Q: What does EAM (force field) give for tetragonal CoNiCu (P4/nmm)?
A: The elastic constant C44 is 99.49 GPa, the Poisson's ratio (Hill average) is 0.302, the longitudinal speed of sound in a polycrystal is 5.160 km/s, the transverse speed of sound in a polycrystal is 2.748 km/s and the elastic Debye temperature is 407.3 K.

Q: What does GGA-PBEsol give for hexagonal Ca3Au3PSb2 (P-62m)?
A: The elastic constant C44 is 31.45 GPa, the highest zone-centre vibration of the computed cell is 250.6 cm⁻¹, the Poisson's ratio (Hill average) is 0.313, the longitudinal speed of sound in a polycrystal is 3.710 km/s, the transverse speed of sound in a polycrystal is 1.935 km/s and the elastic Debye temperature is 229.9 K.

Q: What does EAM (force field) give for tetragonal Fe3Co2Pd (P4/mmm) (remark: doubtful: it relaxed to a cell whose proportions differ from the given one's by over 8%)?
A: The elastic constant C44 is 113.5 GPa, the Poisson's ratio (Hill average) is 0.350, the longitudinal speed of sound in a polycrystal is 5.362 km/s, the transverse speed of sound in a polycrystal is 2.578 km/s and the elastic Debye temperature is 377.8 K.

Task: estimate the MACE-MPA-0 (machine-learned potential) result for tetragonal CaRuCoAs2 (I-4m2).
Answer: elastic constant C44 16.65 GPa, Poisson's ratio (Hill average) 0.307, longitudinal speed of sound in a polycrystal 3.987 km/s, transverse speed of sound in a polycrystal 2.102 km/s and elastic Debye temperature 268.6 K

Q: What does PET-MAD-S 1.6 (machine-learned potential) give for Ga4NPAs2 (I-42m)?
A: The elastic constant C44 is 68.83 GPa, the Poisson's ratio (Hill average) is 0.246, the Vickers hardness (empirical estimate) is 8.001 GPa, the longitudinal speed of sound in a polycrystal is 5.485 km/s, the transverse speed of sound in a polycrystal is 3.182 km/s and the elastic Debye temperature is 395.4 K.

Q: What does SevenNet-0 (machine-learned potential) give for Y4Zn3Ga (R-3m)?
A: The elastic constant C44 is 19.40 GPa and the Poisson's ratio (Hill average) is 0.356.

Q: What does PET-OMat-S (machine-learned potential) give for ScIn2AlN4 (I-4)?
A: The elastic constant C44 is 81.48 GPa, the Poisson's ratio (Hill average) is 0.312, the longitudinal speed of sound in a polycrystal is 6.443 km/s, the transverse speed of sound in a polycrystal is 3.366 km/s and the elastic Debye temperature is 462.9 K.

Q: What does SevenNet-0 (machine-learned potential) give for tetragonal Ti3RhZn2 (P4mm)?
A: The elastic constant C44 is 35.40 GPa and the Poisson's ratio (Hill average) is 0.407.

Task: estimate the SevenNet-0 (machine-learned potential) result for Nb5Mo4Fe (P4/mmm).
Answer: elastic constant C44 28.58 GPa, Poisson's ratio (Hill average) 0.429, longitudinal speed of sound in a polycrystal 5.409 km/s, transverse speed of sound in a polycrystal 1.905 km/s and elastic Debye temperature 253.4 K

Q: What does PET-OMat-S (machine-learned potential) give for Pt3Cu4 (I4/mmm)?
A: The elastic constant C44 is 97.07 GPa, the Poisson's ratio (Hill average) is 0.352, the longitudinal speed of sound in a polycrystal is 4.203 km/s, the transverse speed of sound in a polycrystal is 2.010 km/s and the elastic Debye temperature is 282.8 K.

Task: estimate the MACE-MPA-0 (machine-learned potential) result for trigonal K2CuIrH6 (P-3m1).
Answer: elastic constant C44 3.55 GPa and Poisson's ratio (Hill average) 0.300

Task: estimate the MACE-MPA-0 (machine-learned potential) result for tetragonal Ru2PtNiAl4 (P4mm).
Answer: elastic constant C44 99.31 GPa, Poisson's ratio (Hill average) 0.296, longitudinal speed of sound in a polycrystal 5.956 km/s, transverse speed of sound in a polycrystal 3.206 km/s and elastic Debye temperature 448.2 K

Q: What does SevenNet-0 (machine-learned potential) give for trigonal Ag4CuIn3 (P3m1)?
A: The elastic constant C44 is 13.44 GPa, the Poisson's ratio (Hill average) is 0.440, the longitudinal speed of sound in a polycrystal is 2.806 km/s, the transverse speed of sound in a polycrystal is 0.918 km/s and the elastic Debye temperature is 114.7 K.

Q: What does PET-MAD-S 1.6 (machine-learned potential) give for TiPd2Zn (I4/mmm)?
A: The elastic constant C44 is 82.72 GPa and the Poisson's ratio (Hill average) is 0.311.

Task: estimate the MACE-MPA-0 (machine-learned potential) result for trigonal PdAuNiSn2 (P3m1).
Answer: elastic constant C44 21.82 GPa, Poisson's ratio (Hill average) 0.377, longitudinal speed of sound in a polycrystal 3.662 km/s, transverse speed of sound in a polycrystal 1.625 km/s and elastic Debye temperature 205.7 K

Q: What does MACE-MPA-0 (machine-learned potential) give for tetragonal MnFe2Co3 (P4/mmm)?
A: The elastic constant C44 is 138.8 GPa, the Poisson's ratio (Hill average) is 0.286, the longitudinal speed of sound in a polycrystal is 6.469 km/s, the transverse speed of sound in a polycrystal is 3.544 km/s and the elastic Debye temperature is 517.5 K.

Task: estimate the PET-OMat-S (machine-learned potential) result for hexagonal MgScCu2 (P6_3/mmc).
Answer: elastic constant C44 25.88 GPa, Poisson's ratio (Hill average) 0.337, longitudinal speed of sound in a polycrystal 4.870 km/s, transverse speed of sound in a polycrystal 2.416 km/s and elastic Debye temperature 315.0 K

Q: What does PET-OMAD-S (machine-learned potential) give for tetragonal La2IrPd (P4/mmm)?
A: The elastic constant C44 is 5.68 GPa, the Poisson's ratio (Hill average) is 0.447, the longitudinal speed of sound in a polycrystal is 3.083 km/s, the transverse speed of sound in a polycrystal is 0.959 km/s and the elastic Debye temperature is 114.2 K.

Task: estimate the PET-OMAD-S (machine-learned potential) result for RbScHgBr6 (P312).
Answer: elastic constant C44 4.70 GPa, Poisson's ratio (Hill average) 0.366, longitudinal speed of sound in a polycrystal 1.969 km/s, transverse speed of sound in a polycrystal 0.904 km/s and elastic Debye temperature 91.92 K

Q: What does PET-OMat-S (machine-learned potential) give for RhPt4Pd7 (P-3m1)?
A: The elastic constant C44 is 37.73 GPa and the Poisson's ratio (Hill average) is 0.380.

Q: What does MACE-MPA-0 (machine-learned potential) give for tetragonal Hf5Zr2N7 (I4/mmm)?
A: The elastic constant C44 is 103.3 GPa and the Poisson's ratio (Hill average) is 0.299.

Task: estimate the PET-OMat-S (machine-learned potential) result for rhombohedral Pt3AuSb8 (R-3).
Answer: elastic constant C44 47.98 GPa, Poisson's ratio (Hill average) 0.304, longitudinal speed of sound in a polycrystal 3.927 km/s, transverse speed of sound in a polycrystal 2.083 km/s and elastic Debye temperature 240.0 K

Q: What does MACE-MPA-0 (machine-learned potential) give for In5AlP2As4 (P3m1)?
A: The elastic constant C44 is 22.69 GPa, the Poisson's ratio (Hill average) is 0.315 and the Vickers hardness (empirical estimate) is 3.820 GPa.

Q: What does PET-OMat-S (machine-learned potential) give for hexagonal CsSnSb (P6_3mc)?
A: The elastic constant C44 is 12.75 GPa, the Poisson's ratio (Hill average) is 0.301, the longitudinal speed of sound in a polycrystal is 2.565 km/s, the transverse speed of sound in a polycrystal is 1.368 km/s and the elastic Debye temperature is 129.9 K.

Q: What does HISS give for trigonal FrAgSnF6 (P312)?
A: The elastic constant C44 is 8.34 GPa, the Poisson's ratio (Hill average) is 0.350, the longitudinal speed of sound in a polycrystal is 2.497 km/s, the transverse speed of sound in a polycrystal is 1.198 km/s and the elastic Debye temperature is 141.4 K.

Task: estimate the PET-MAD-S 1.6 (machine-learned potential) result for InSbSnS (R3m).
Answer: elastic constant C44 16.76 GPa, Poisson's ratio (Hill average) 0.343, longitudinal speed of sound in a polycrystal 3.036 km/s, transverse speed of sound in a polycrystal 1.483 km/s and elastic Debye temperature 158.1 K

Q: What does PET-MAD-S 1.6+D3(BJ) (machine-learned potential) give for tetragonal ordered MgS0.2Te0.8 (I-4m2)?
A: The elastic constant C44 is 19.66 GPa, the Poisson's ratio (Hill average) is 0.341, the longitudinal speed of sound in a polycrystal is 4.024 km/s, the transverse speed of sound in a polycrystal is 1.978 km/s and the elastic Debye temperature is 211.4 K.

Task: estimate the PET-OMat-S (machine-learned potential) result for trigonal Pd2Ga2Al (P-3m1).
Answer: elastic constant C44 31.27 GPa, Poisson's ratio (Hill average) 0.343, longitudinal speed of sound in a polycrystal 4.582 km/s, transverse speed of sound in a polycrystal 2.240 km/s and elastic Debye temperature 293.2 K

Task: estimate the GGA-PBEsol result for InSbTe2 (R3m).
Answer: elastic constant C44 24.21 GPa, Poisson's ratio (Hill average) 0.292, longitudinal speed of sound in a polycrystal 2.937 km/s, transverse speed of sound in a polycrystal 1.591 km/s and elastic Debye temperature 167.9 K

Q: What does SevenNet-0 (machine-learned potential) give for tetragonal Li2TlAsS4 (I-42m) (remark: doubtful: it relaxed to a cell whose proportions differ from the given one's by over 8%)?
A: The elastic constant C44 is 8.16 GPa, the Poisson's ratio (Hill average) is 0.342, the longitudinal speed of sound in a polycrystal is 2.928 km/s, the transverse speed of sound in a polycrystal is 1.436 km/s and the elastic Debye temperature is 168.9 K.

Task: estimate the MACE-MPA-0 (machine-learned potential) result for rhombohedral Ba2La2CoTe2O12 (R-3).
Answer: elastic constant C44 28.50 GPa, Poisson's ratio (Hill average) 0.306, longitudinal speed of sound in a polycrystal 4.555 km/s, transverse speed of sound in a polycrystal 2.407 km/s and elastic Debye temperature 330.7 K

Task: estimate the PET-OMat-S (machine-learned potential) result for Ba2Pd6CuP (R-3m).
Answer: elastic constant C44 19.04 GPa, Poisson's ratio (Hill average) 0.389, longitudinal speed of sound in a polycrystal 3.683 km/s, transverse speed of sound in a polycrystal 1.568 km/s and elastic Debye temperature 190.5 K